Computed values

Calculations on Mn-substituted 3C-SiC (F-43m) at a doping level of 1.5×10²¹ atoms/cm³ (3.12% of Si lattice positions) (periodic array of neutral dopants, at the undoped r2SCAN lattice, no spin-orbit coupling) with TASK on r2SCAN geometries (remark: not checked against measurements) yield an average minority-spin Mn d-level energy in the conduction band above the valence-band edge of 3.60 eV, a lowest energy of the minority-spin Mn d-like level lying in the conduction band, measured from the valence-band maximum of 2.79 eV, a highest energy of the minority-spin Mn d-like states in the conduction band above the top of the valence band of 4.48 eV, a fractional occupation of the conduction-band Mn d level in the minority spin channel of 0.0 % and a Mn weight of the minority-spin Mn d level in the CB of 66 %.